When Cu₂Ni(100) (Immm) (6.2-Å-thick slab) is calculated with DFT (r2SCAN) (remark: doubtful: it includes the strain energy of another functional's geometry), the surface energy σ is 2.07 J m-2.

We ran DFT (r2SCAN) on PbSnSTe(112̄0) (R3m) (11.0-Å-thick slab) and found that its surface energy σ is 0.31 J m-2.

We ran WC on ordered Hf₀.₅Zr₀.₅Si(010) (P2₁/m) (3.8-Å-thick slab) (remark: doubtful: it includes the strain energy of another functional's geometry) and found that its surface energy σ is 2.18 J m-2.

When Hg₂CdTe₃(010) (Imm2) (6.9-Å-thick slab) is calculated with DFT (PBEsol), the surface energy σ is 0.20 J m-2.

When the (001) surface of rock-salt ScP (Fm-3m) (15.9 Å film) is calculated with MACE-MPA-0 (machine-learned potential), the surface energy σ is 0.86 J m-2.

When the (11-20) surface of SrSi2 (R-3m) (9.7 Å film) is calculated with DFT (PBE) (remark: doubtful: it includes the strain energy of another functional's geometry), the surface energy σ is 0.90 J m-2.

When the (10-10) surface of Mg5Au (R32) (6.2 Å film) is calculated with DFT (r2SCAN) (remark: doubtful: it includes the strain energy of another functional's geometry), the surface energy σ is 0.77 J m-2.

We ran DFT (PBE) on the (111) surface of PdRu3 (Pm-3m) (4.4 Å film) (remark: doubtful: it includes the strain energy of another functional's geometry) and found that its surface energy σ is 1.89 J m-2.

We ran DFT (PBEsol) on the (11-20) surface of LaAuGe (P63mc) (9.0 Å film) and found that its surface energy σ is 1.28 J m-2.

When orthorhombic platinum monosilicide(001) (12.0-Å-thick slab) is calculated with DFT (r2SCAN) (remark: doubtful: it includes the strain energy of another functional's geometry), the surface energy σ is 1.60 J m-2.

We ran DFT (PBEsol) on the (001) surface of orthorhombic NiGe (Pnma) (8.6 Å film) and found that its surface energy σ is 1.69 J m-2.

We ran PBE+D2 on ordered AlP₀.₅As₀.₅(112̄0) (P3m1) (7.9-Å-thick slab) (remark: doubtful: it includes the strain energy of another functional's geometry) and found that its surface energy σ is 0.86 J m-2.

When the (010) surface of Mg2CdO3 (Immm) (8.9 Å film) is calculated with LDA (VWN) (remark: doubtful: it includes the strain energy of another functional's geometry), the surface energy σ is 0.94 J m-2.

When cadmium tin diphosphide(112̄0) (P3m1) (6.2-Å-thick slab) is calculated with PET-OMat-S (machine-learned potential), the surface energy σ is 0.45 J m-2.

We ran PBE+D3 on MgCaF₄(010) (Cmmm) (3.6-Å-thick slab) and found that its surface energy σ is 0.82 J m-2.

When PtZrSi(001) (Pnma) (15.1-Å-thick slab) is calculated with MACE-MPA-0+D3(BJ) (machine-learned potential), the surface energy σ is 2.81 J m-2.

When the (010) surface of NbW (Cmmm) (11.3 Å film) is calculated with r²SCAN+SOC, the surface energy σ is 2.82 J m-2.

We ran optB88-vdW on zirconium disulphide(100) (Pca2₁) (12.8-Å-thick slab) (remark: doubtful: it includes the strain energy of another functional's geometry) and found that its surface energy σ is 1.17 J m-2.

We ran SevenNet-0 (machine-learned potential) on zinc monoxide(101̄0) (8.4-Å-thick slab) and found that its surface energy σ is 0.82 J m-2.

When InMo₃Se₃(0001) (P6₃/m) (6.7-Å-thick slab) is calculated with CHGNet 0.3.0 (machine-learned potential), the surface energy σ is 0.58 J m-2.

We ran DFT (PBE) on VTiGeSi₃(100) (C2) (6.3-Å-thick slab) and found that its surface energy σ is 1.77 J m-2.

We ran DFT (PBEsol) on rock-salt vanadium(IV) carbide(001) (Fm3̄m) (18.5-Å-thick slab) and found that its surface energy σ is 1.48 J m-2. In experiments on VC (Fm-3m), the mean surface energy is 1.35 J/m².

When B2 AlPt(110) (8.7-Å-thick slab) is calculated with DFT-LDA, the surface energy σ is 1.38 J m-2.

We ran DFT (PBEsol) on yttrium orthoniobate(001) (P2/c) (10.5-Å-thick slab) and found that its surface energy σ is 1.02 J m-2.